Simulation summary

Crystal	System	Method	Remark	Result
AlN(0001), with three F for every four top Al atoms	Si atom (bonded to 3 C and N) of intact adsorbed SiMe3(NMe2), coverage 1.00 per nm²	PBEsol ΔSCF on r²SCAN+rVV10 geometries	not checked against measurements; the slab has an unscreened polarization field; a bond of the surface opens	Si 2p3/2 core-level shift (CLS) referenced to Si with one N and 3 C neighbors in the free SiMe3(NMe2) molecule 0.98 eV
clean (0001) surface of β-Si3N4	Si atom (bonded to H and 3 C) of intact adsorbed SiHMe3, coverage = 0.67/nm2	r²SCAN ΔSCF on r²SCAN+rVV10 geometries	not checked against measurements; the surface is metastable, as it has a lower form; at best metastable, as a reacted form is lower	core-level Si 2p3/2 binding-energy shift (relative to Si bonded to H and 3 C in gaseous SiHMe3) 0.89 eV; initial-state part of the Si 2p3/2 shift (relative to Si bonded to H and 3 C in gaseous SiHMe3) 2.27 eV; final-state (screening) part of the Si 2p3/2 shift (relative to Si bonded to H and 3 C in gaseous SiHMe3) -1.38 eV
adsorbate-free Al (111) facet	Si atom (in Cl5Si2; bonded to 2 Cl and Si, and to Al of the surface) of reacted Si2Cl6 (split into Cl5Si2 (on Al) and Cl (on Al)), coverage = 0.91/nm2	r²SCAN ΔSCF on r²SCAN+rVV10 geometries	not checked against measurements; other products may be lower	Si 2p3/2 binding energy shift with respect to Si bound to 3 Cl and another Si in gaseous Si2Cl6 (adsorbate-free surface's work function added) -4.07 eV; Si 2p3/2 XPS shift, initial-state part (ref. Si bonded to 3 Cl and 1 Si in Si2Cl6 gas, Φ of adsorbate-free surface added) -1.59 eV; screening contribution to the Si 2p3/2 binding energy shift with respect to Si bound to 3 Cl and Si in gaseous Si2Cl6 (adsorbate-free surface work function added) -2.48 eV
clean (010) surface of β-Ga2O3	Si atom (in C3H9Si; bonded to 3 C, and to O of the surface) of reacted SiHMe3 (split into C3H9Si (on O) and H (on Ga)), coverage = 0.73/nm2	PBEsol ΔSCF on r²SCAN+rVV10 geometries	not checked against measurements; the surface is metastable, as it has a lower form; other products may be lower	core-level Si 2p3/2 binding-energy shift (relative to Si bonded to H and 3 C in gaseous SiHMe3) 0.52 eV
bare TiN(100)	Si atom (in C4H12NSi; bonded to 2 H and N, and to N of the surface) of the adsorbed product of the step SiH2(NEt2)2 → SiH2(NEt2)* + NEt2*, coverage 0.86 per nm²	r²SCAN ΔSCF on r²SCAN+rVV10 geometries	not checked against measurements; the program warned about the relaxation's electronic state; the product may have lower forms; the hole is probably overscreened in this small cell	core-level Si 2p3/2 binding-energy shift (relative to Si bonded to 2 H and 2 N in gaseous SiH2(NEt2)2, after adding the adsorbate-free surface's work function) -1.37 eV; final-state (screening) part of the Si 2p3/2 shift (relative to Si bonded to 2 H and 2 N in gaseous SiH2(NEt2)2, after adding the adsorbate-free surface's work function) -2.38 eV
adsorbate-free Mo (110) facet	Si atom (bonded to 4 Mo of the surface) of reacted SiI4 (split into Si (on Mo) and 4 × I (on Mo)), coverage = 0.89/nm2	r²SCAN ΔSCF on r²SCAN+rVV10 geometries	not checked against measurements; other products may be lower	work-function-corrected Si 2p3/2 binding energy shift vs. Si with 4 bonded I neighbours in SiI4 vapour (Φ of the adsorbate-free surface added) -6.06 eV; initial-state Si 2p3/2 binding energy shift (vs. Si bound to 4 I in gaseous SiI4, work function of the adsorbate-free surface added) -3.30 eV; final-state (FS) term of the Si 2p3/2 CLS (ref. Si bound to 4 I in SiI4 gas, adsorbate-free surface WF added) -2.76 eV
adsorbate-free Cu (111) facet	Si atom (bonded to 3 Cl, and to Cu of the surface) of intact adsorbed SiCl3, coverage = 1.14/nm2	PBEsol ΔSCF on r²SCAN+rVV10 geometries	not checked against measurements	work-function-corrected Si 2p3/2 binding energy shift vs. Si with 4 bonded H neighbours in SiH4 vapour (Φ of the adsorbate-free surface added) -0.69 eV
p(2×2) asymmetric-dimer phase of clean Si0.5Ge0.5(100)	Si atom (in SiH3; bonded to 3 H, and to Ge of the surface) of reacted Si2H6 (split into SiH3 (on Si) and SiH3 (on Ge)), coverage = 0.82/nm2	PBEsol ΔSCF on r²SCAN+rVV10 geometries	not checked against measurements; one random arrangement of the alloy; other products may be lower	BE(Si 2p3/2) − BE(Si 2p3/2, Si bonded to 3 H and Si in Si2H6 gas) -1.58 eV
amorphous Al2O3 with 7.2 OH per nm²	Si atom (bonded to 2 H and 2 N) of intact adsorbed SiH2(NEt2)2, coverage 0.45 per nm²	HSE06 ΔSCF on r²SCAN+rVV10 geometries	not checked against measurements; one small patch, and a learned potential made the glass; the surface is metastable, as it has a lower form	Si 2p3/2 BE shift relative to Si with 2 H and 2 N neighbors in free SiH2(NEt2)2 molecules 0.35 eV
diamond (111) capped by a monolayer of H, one on each top C	Si atom (in C3H9Si; bonded to 3 C, and to C of the surface) of the adsorbed product of the step C-H* + SiMe3(NMe2) → C-SiMe3* + HNMe2, coverage = 1.14/nm2	r²SCAN ΔSCF on r²SCAN+rVV10 geometries	not checked against measurements; the product may have lower forms	Si 2p3/2 core-level shift (CLS) referenced to Si with one N and 3 C neighbors in the free SiMe3(NMe2) molecule -1.38 eV; initial-state part of the Si 2p3/2 BE shift, referenced to Si bonded to N and 3 C in gaseous SiMe3(NMe2) 0.26 eV; final-state component of the Si 2p3/2 core-level shift (CLS) vs. Si bonded to N and 3 C in gas-phase Me3SiNMe2 -1.64 eV
θ-TaN(0001), with a full layer of NH in the places of the next N	Si atom (in C3H9Si; bonded to 3 C, and to N of the surface) of the adsorbed product of the step N-H* + SiMe3(NMe2) → N-SiMe3* + HNMe2, coverage = 1.12/nm2	RPBE ΔSCF on r²SCAN+rVV10 geometries	not checked against measurements; an idealized termination; the program warned about the relaxation's electronic state; the slab is probably too thin, so it may be 0.4 eV off; the product may have lower forms; the hole is probably overscreened in this small cell	core-level Si 2p3/2 binding-energy shift (relative to Si bonded to N and 3 C in gaseous SiMe3(NMe2), after adding the adsorbate-free surface's work function) -2.56 eV
InGaZnO4 (amorphous, 6.9 surface OH per nm²)	Si atom (in C4H11O3Si; bonded to 3 O, and to O of the surface) of the adsorbed product of the step O-Si(OEt)3* + H2O → O-Si(OH)(OEt)2* + EtOH (earlier: Si(OEt)4 binds at O-H and loses OEt as EtOH), coverage = 0.86/nm2	r²SCAN ΔSCF on r²SCAN+rVV10 geometries	not checked against measurements; one small patch, and a learned potential made the glass; the surface is metastable, as it has a lower form; the product may have lower forms	core-level Si 2p3/2 binding-energy shift (relative to Si bonded to 4 O in gaseous Si(OEt)4) -1.06 eV; initial-state part of the Si 2p3/2 shift (relative to Si bonded to 4 O in gaseous Si(OEt)4) -0.23 eV; final-state (screening) part of the Si 2p3/2 shift (relative to Si bonded to 4 O in gaseous Si(OEt)4) -0.83 eV
adsorbate-free In2O3(111) in the bixbyite structure	Si atom (in F3Si; bonded to 3 F, and to O of the surface) of reacted SiF4 (split into F3Si (on O) and F (on In)), coverage = 0.56/nm2	PBEsol ΔSCF on r²SCAN+rVV10 geometries	not checked against measurements; other products may be lower	Si 2p3/2 chemical shift referenced to the silicon atom bonded to 4 F in the free SiF4 molecule -2.91 eV
α-cristobalite SiO2(101) surface with 4.9 single silanol groups per nm²	Si atom (in H5N2Si; bonded to 2 H and N, and to O of the surface) of the adsorbed product of the step O-SiH3* + N2H4 → O-SiH2(NHNH2)* + H2 (earlier: SiH3(NiPr2) binds at O-H and loses NiPr2 as HNiPr2), coverage = 0.61/nm2	PBEsol ΔSCF on r²SCAN+rVV10 geometries	not checked against measurements; the product may have lower forms	chemical shift of the silicon 2p3/2 binding energy relative to silicon bound to 3 H and N in SiH3(NiPr2) vapour 0.92 eV
pristine GaN (10-10) facet	Si atom (in H7NSi3; bonded to 2 H and N, and to N of the surface; one of 2 alike) of reacted trisilylamine (split into H7NSi3 (on N) and 2 × H (on Ga)), coverage = 1.01/nm2	PBEsol ΔSCF on r²SCAN+rVV10 geometries	not checked against measurements; other products may be lower	chemical shift of the silicon 2p3/2 binding energy relative to silicon bound to 3 H and N in SiH3(NSi2H6) vapour -0.64 eV
hydroxylated anatase TiO2(001), with 4.7 terminal OH per nm²	Si atom (bonded to 2 N and 2 C) of intact adsorbed SiMe2(NMe2)2, coverage 0.78 per nm²	PBEsol ΔSCF on r²SCAN+rVV10 geometries	not checked against measurements; the real surface's full reconstruction is left out; at best metastable, as a reacted form is lower	XPS chemical shift of Si 2p3/2 relative to silicon bonded to 2 N and 2 C in gaseous BDMADMS 0.13 eV
hydroxylated monoclinic HfO2(-111), with 2.3 terminal OH and 2.3 bridging OH per nm²	Si atom (in SiH3; bonded to 3 H, and to 2 O of the surface) of the adsorbed product of the step O-H* + SiH3(NSi2H6) → O-SiH3* + disilazane, coverage 0.76 per nm²	r²SCAN ΔSCF on r²SCAN+rVV10 geometries	not checked against measurements; the product may have lower forms	chemical shift of the silicon 2p3/2 binding energy relative to silicon bound to 3 H and N in SiH3(NSi2H6) vapour -0.92 eV; initial-state term of the Si 2p3/2 core-level shift versus Si with 3 H and N neighbours in SiH3(NSi2H6) vapour 0.48 eV; screening contribution to the Si 2p3/2 CLS relative to gas-phase SiH3(NSi2H6) (Si bonded to 3 H and N) -1.40 eV
pristine Cu2O (111) facet	Si atom (in ClH2Si; bonded to 2 H and Cl, and to O of the surface) of reacted SiH2Cl2 (split into ClH2Si (on Cu and O) and Cl (on Cu)), coverage = 0.81/nm2	PBEsol ΔSCF on r²SCAN+rVV10 geometries	not checked against measurements; another termination may be more stable; the surface is metastable, as it has a lower form; includes a rearrangement of the slab; other products may be lower; less sure, as electrons probably drifted into a level that the hole pulls down	EB(Si 2p3/2) − EB(Si 2p3/2, Si bonded to 2 H and 2 Cl in SiH2Cl2 gas) -1.52 eV
Si(100)-(2×1), with one F on each dimer atom	Si atom (in H8NSi3; bonded to 3 H and N; one of 2 alike) of reacted trisilylamine (split into FH8NSi3 (with F from the slab, with no bond to the surface) and H (on Si)), coverage 0.85 per nm²	PBEsol ΔSCF on r²SCAN+rVV10 geometries	not checked against measurements; other products may be lower	chemical shift of the silicon 2p3/2 binding energy relative to silicon bound to 3 H and N in SiH3(NSi2H6) vapour -0.36 eV
pristine GaAs (110) facet	Si atom (bonded to H and 3 N) of intact adsorbed SiH(NMe2)3, coverage = 0.74/nm2	r²SCAN ΔSCF on r²SCAN+rVV10 geometries	not checked against measurements	Si 2p3/2 XPS binding-energy shift relative to Si bonded to H and 3 N in SiH(NMe2)3 vapour 0.59 eV; initial-state part of the Si 2p3/2 shift (relative to Si bonded to H and 3 N in gaseous SiH(NMe2)3) 1.88 eV; final-state (screening) part of the Si 2p3/2 shift (relative to Si bonded to H and 3 N in gaseous SiH(NMe2)3) -1.29 eV
cubic (zinc-blende) ZnS(110) with a 1:1 H2S:top-layer Zn ratio, one third of the H2S split to SH + H	Si atom (in Cl5Si2; bonded to 2 Cl and Si, and to S of the surface) of the adsorbed product of the step S-H* + Si2Cl6 → S-Si(SiCl3)Cl2* + HCl (SiCl3 = trichlorosilyl), coverage = 0.82/nm2	HSE06 ΔSCF on r²SCAN+rVV10 geometries	not checked against measurements; the surface is metastable, as it has a lower form; the product may have lower forms	BE(Si 2p3/2) − BE(Si 2p3/2, Si bonded to 3 Cl and Si in Si2Cl6 gas) -2.21 eV
amorphous Ta2O5 with 4.7 OH per nm²	Si atom (in C3H9Si; bonded to 3 C, and to O of the surface) of reacted SiMe3Cl (split into C3H9Si (on O) and Cl (with no bond to the surface)), coverage 0.79 per nm²	HSE06 ΔSCF on r²SCAN+rVV10 geometries	not checked against measurements; one small patch, and a learned potential made the glass; the surface is metastable, as it has a lower form; other products may be lower	Si 2p3/2 binding energy shift relative to Si bonded to 3 C and one Cl in gas-phase SiMe3Cl -1.92 eV
Ir(111) slab with a p(2×2) array of O adatoms in threefold fcc positions (¼ monolayer)	Si atom (bonded to O and 3 C) of intact adsorbed SiMe3(OH), coverage = 0.98/nm2	PBEsol ΔSCF on r²SCAN+rVV10 geometries	not checked against measurements	core-level Si 2p3/2 binding-energy shift (relative to Si bonded to O and 3 C in gaseous SiMe3(OH), after adding the adsorbate-free surface's work function) 0.01 eV
Ru(0001) surface with a monolayer of hydrogen adsorbed at fcc hollow sites	Si atom (bonded to H and 2 Cl, and to 3 Ru of the surface) of intact adsorbed SiCl2, coverage = 0.99/nm2	r²SCAN ΔSCF on r²SCAN+rVV10 geometries	not checked against measurements; a bond of the surface opens	work-function-corrected Si 2p3/2 binding energy shift vs. Si with 2 bonded Cl neighbours in SiCl2 vapour (Φ of the adsorbate-free surface added) -3.30 eV; initial-state Si 2p3/2 binding energy shift (vs. Si bound to 2 Cl in gaseous SiCl2, work function of the adsorbate-free surface added) 0.13 eV; final-state (FS) term of the Si 2p3/2 CLS (ref. Si bound to 2 Cl in SiCl2 gas, adsorbate-free surface WF added) -3.43 eV